Computed values

amorphous In-Zn oxide (In:Zn = 1:5), Zn atom (bonded to 4 O; 3.74 Å from the defect) at an O vacancy (charge +2; the missing O was bonded to 1 In and 3 Zn; nearest metals Zn at 2.4 Å, Zn at 2.5 Å, Zn at 2.7 Å, Zn at 3.1 Å and In at 3.1 Å); LAK on r2SCAN geometries (remark: such values missed their lab check; a learned potential made the glass; includes a lasting rearrangement of the glass); quadrupole coupling C_Q of ⁶⁷Zn: -18.2 MHz
one additional B atom incorporated in an amorphous WN matrix, in one cell, at the most stable site, with nearby atoms W 2.05, W 2.13, W 2.29, W 2.30, W 2.38, W 2.52 Å away, without zero-point energy; r2SCAN (remark: not checked against measurements; a most stable site has a host atom moved to another place, and a lower one may have been missed; a learned potential made the glass); solution energy at the most stable site (per atom, from α-rhombohedral B): -0.35 eV
hydroxylated β-Ga2O3(010) surface with 5.8 terminal and 5.8 bridging OH groups per nm², C atom (in C4H10AlO; bonded to H, O and 2 C) of the adsorbed product of the step O-H* + AlMe2(OiPr) → O-AlMe(OiPr)* + CH4, coverage 0.73 per nm²; PBEsol ΔSCF on r2SCAN+rVV10 geometries (remark: its lab check passed, but had no case like this; the product may have lower forms); core-level C 1s binding energy (from the vacuum level of the adsorbate-free surface, calibrated to one measured line): 291.36 eV
adsorbate-free Pd (111) facet, C atom (in C2H5; bonded to 3 H and C; one of 2 alike) of reacted AlEt3 (split into C2H5Al (on Pd) and 2 × C2H5 (on Pd)), coverage 0.95 per nm²; r2SCAN ΔSCF on r2SCAN+rVV10 geometries (remark: not checked against measurements; other products may be lower); core-level C 1s binding-energy shift (relative to C bonded to 3 H and C in gaseous AlEt3, after adding the adsorbate-free surface's work function): -1.12 eV; initial-state part of the C 1s shift (relative to C bonded to 3 H and C in gaseous AlEt3, after adding the adsorbate-free surface's work function): 1.30 eV; final-state (screening) part of the C 1s shift (relative to C bonded to 3 H and C in gaseous AlEt3, after adding the adsorbate-free surface's work function): -2.42 eV